Simulation summary

r²SCAN+rVV10 run on LaYCdSe4 (Imma), neutral Se vacancy (remark: unsure) finished: change of the net moment by a vacancy = 0.00 μB